Computed values

We ran r2SCAN+rVV10 on a surface O atom (bonded to Si, and to Zr of the adsorbate; 0.5 Å below the adsorbate-free surface's top heavy atom; one of 3 alike) beside the adsorbed product of the step O-H* + (O)2ZrCl2* → (O)3ZrCl* + HCl (earlier: ZrCl4 binds at O-H and loses Cl as HCl, then the grafted group loses Cl as HCl to another O-H) on amorphous SiO2 with 4.1 OH per nm² (coverage 0.69 per nm²) (remark: one small patch, and a learned potential made the glass; the surface is metastable, as it has a lower form; the product may have lower forms) and found that its O–Si bond length is 1.63 Å and its d(O–Zr_ads) is 1.99 Å.